Relaxed structures from a DFT study of the step GeH4 → GeH3* + H* on bare Ir(111)

They can include metastable forms, forms that only their symmetry keeps from distorting, and reference structures, such as a clean host or a free molecule. Many lattices were held, and may come from another functional. Learned potentials proposed many of the starting structures, and made any amorphous part.

A slab (1 Ge, 4 H and 64 Ir atoms), relaxed in r2SCAN+rVV10 with the first 32 atoms held:
69
Lattice="10.8437 0 0 -5.4218 9.3909 0 0 0 20" pbc="T T F"
Ir 0 1.565 4.75
Ir 2.711 1.565 4.75
Ir 5.422 1.565 4.75
Ir 8.133 1.565 4.75
Ir -1.356 3.913 4.75
Ir 1.356 3.913 4.75
Ir 4.066 3.913 4.75
Ir 6.777 3.913 4.75
Ir -2.711 6.261 4.75
Ir 0 6.261 4.75
Ir 2.711 6.261 4.75
Ir 5.422 6.261 4.75
Ir -4.066 8.608 4.75
Ir -1.356 8.608 4.75
Ir 1.356 8.608 4.75
Ir 4.066 8.608 4.75
Ir 1.356 0.783 6.964
Ir 4.066 0.783 6.964
Ir 6.777 0.783 6.964
Ir 9.488 0.783 6.964
Ir 0 3.13 6.964
Ir 2.711 3.13 6.964
Ir 5.422 3.13 6.964
Ir 8.133 3.13 6.964
Ir -1.356 5.478 6.964
Ir 1.356 5.478 6.964
Ir 4.066 5.478 6.964
Ir 6.777 5.478 6.964
Ir -2.711 7.826 6.964
Ir 0 7.826 6.964
Ir 2.711 7.826 6.964
Ir 5.422 7.826 6.964
Ir 0.012 0.007 9.16
Ir 2.715 0.009 9.168
Ir 5.423 -0.001 9.156
Ir -1.34 2.345 9.16
Ir 1.371 2.349 9.184
Ir 4.061 2.342 9.168
Ir 6.776 2.343 9.16
Ir -2.702 4.691 9.159
Ir 0.013 4.685 9.171
Ir 2.709 4.684 9.166
Ir 5.417 4.685 9.164
Ir -4.06 7.047 9.159
Ir -1.347 7.041 9.167
Ir 1.36 7.035 9.156
Ir 4.068 7.035 9.157
Ir 2.717 9.388 9.154
Ir -0.015 1.553 11.342
Ir 5.438 1.56 11.34
Ir 8.135 1.56 11.339
Ir -1.372 3.909 11.34
Ir 4.083 3.916 11.339
Ir 6.78 3.912 11.342
Ir -2.713 6.258 11.342
Ir -0.005 6.272 11.344
Ir 2.723 6.27 11.336
Ir 5.427 6.259 11.342
Ir -4.071 8.597 11.339
Ir -1.345 8.597 11.341
Ir 1.362 8.608 11.338
Ir 4.069 8.603 11.34
Ir 2.722 1.551 11.426
Ir 1.352 3.923 11.412
H 2.747 1.493 13.016
Ge 1.207 4.133 13.871
H 0.456 5.411 14.287
H 0.459 2.93 14.463
H 2.616 4.193 14.478

A slab (1 Ge, 4 H and 64 Ir atoms), relaxed in rev-vdW-DF2 with the first 32 atoms held:
69
Lattice="10.8437 0 0 -5.4218 9.3909 0 0 0 20" pbc="T T F"
Ir 0 1.565 4.75
Ir 2.711 1.565 4.75
Ir 5.422 1.565 4.75
Ir 8.133 1.565 4.75
Ir -1.356 3.913 4.75
Ir 1.356 3.913 4.75
Ir 4.066 3.913 4.75
Ir 6.777 3.913 4.75
Ir -2.711 6.261 4.75
Ir 0 6.261 4.75
Ir 2.711 6.261 4.75
Ir 5.422 6.261 4.75
Ir -4.066 8.608 4.75
Ir -1.356 8.608 4.75
Ir 1.356 8.608 4.75
Ir 4.066 8.608 4.75
Ir 1.356 0.783 6.964
Ir 4.066 0.783 6.964
Ir 6.777 0.783 6.964
Ir 9.488 0.783 6.964
Ir 0 3.13 6.964
Ir 2.711 3.13 6.964
Ir 5.422 3.13 6.964
Ir 8.133 3.13 6.964
Ir -1.356 5.478 6.964
Ir 1.356 5.478 6.964
Ir 4.066 5.478 6.964
Ir 6.777 5.478 6.964
Ir -2.711 7.826 6.964
Ir 0 7.826 6.964
Ir 2.711 7.826 6.964
Ir 5.422 7.826 6.964
Ir 0.01 0.006 9.174
Ir 2.714 0.009 9.182
Ir 5.422 0 9.171
Ir -1.342 2.346 9.175
Ir 4.06 2.343 9.182
Ir 6.775 2.344 9.174
Ir 1.369 2.35 9.198
Ir -2.703 4.692 9.174
Ir 0.011 4.686 9.185
Ir 2.708 4.685 9.181
Ir 5.417 4.687 9.178
Ir -4.061 7.047 9.174
Ir -1.349 7.042 9.181
Ir 1.359 7.037 9.17
Ir 4.067 7.037 9.171
Ir 2.715 9.389 9.169
Ir -0.015 1.555 11.371
Ir 2.72 1.554 11.448
Ir 5.436 1.561 11.369
Ir 8.133 1.562 11.368
Ir -1.371 3.91 11.37
Ir 1.352 3.924 11.439
Ir 4.08 3.917 11.368
Ir 6.779 3.913 11.371
Ir -2.714 6.259 11.372
Ir -0.005 6.272 11.372
Ir 2.72 6.271 11.365
Ir 5.426 6.26 11.371
Ir -4.072 8.599 11.368
Ir -1.346 8.599 11.37
Ir 1.36 8.609 11.367
Ir 4.068 8.605 11.369
H 2.742 1.496 13.053
Ge 1.199 4.144 13.919
H 0.441 5.432 14.327
H 0.446 2.929 14.509
H 2.621 4.206 14.525

A slab (1 Ge, 4 H and 64 Ir atoms), relaxed in PBEsol with the first 32 atoms held:
69
Lattice="10.8437 0 0 -5.4218 9.3909 0 0 0 20" pbc="T T F"
Ir 0 1.565 4.75
Ir 2.711 1.565 4.75
Ir 5.422 1.565 4.75
Ir 8.133 1.565 4.75
Ir -1.356 3.913 4.75
Ir 1.356 3.913 4.75
Ir 4.066 3.913 4.75
Ir 6.777 3.913 4.75
Ir -2.711 6.261 4.75
Ir 0 6.261 4.75
Ir 2.711 6.261 4.75
Ir 5.422 6.261 4.75
Ir -4.066 8.608 4.75
Ir -1.356 8.608 4.75
Ir 1.356 8.608 4.75
Ir 4.066 8.608 4.75
Ir 1.356 0.783 6.964
Ir 4.066 0.783 6.964
Ir 6.777 0.783 6.964
Ir 9.488 0.783 6.964
Ir 0 3.13 6.964
Ir 2.711 3.13 6.964
Ir 5.422 3.13 6.964
Ir 8.133 3.13 6.964
Ir -1.356 5.478 6.964
Ir 1.356 5.478 6.964
Ir 4.066 5.478 6.964
Ir 6.777 5.478 6.964
Ir -2.711 7.826 6.964
Ir 0 7.826 6.964
Ir 2.711 7.826 6.964
Ir 5.422 7.826 6.964
Ir 0.012 0.006 9.141
Ir 4.063 2.343 9.149
Ir 6.775 2.342 9.143
Ir -1.338 2.352 9.146
Ir -2.696 4.694 9.145
Ir 5.417 4.686 9.145
Ir -4.055 7.046 9.143
Ir 4.061 7.035 9.142
Ir 0.001 9.385 9.143
Ir 2.71 9.384 9.14
Ir 2.72 0.002 9.158
Ir 1.368 2.346 9.155
Ir 0.015 4.701 9.172
Ir 2.707 4.688 9.15
Ir -1.35 7.044 9.151
Ir 1.349 7.031 9.155
Ir -0.012 1.554 11.313
Ir 5.438 1.569 11.313
Ir 8.138 1.563 11.312
Ir -1.389 3.893 11.32
Ir 4.084 3.913 11.315
Ir 6.776 3.91 11.314
Ir -2.748 6.248 11.312
Ir 2.746 6.274 11.312
Ir 5.424 6.261 11.31
Ir -4.082 8.603 11.312
Ir -1.356 8.623 11.346
Ir 1.384 8.633 11.309
Ir 4.072 8.609 11.31
Ir 2.72 1.558 11.375
Ir 1.368 3.896 11.372
Ir 0 6.274 11.453
H -0.74 7.348 12.574
H 2.711 1.546 12.973
Ge 0.726 5.007 13.435
H -0.39 4.411 14.323
H 1.81 5.637 14.338
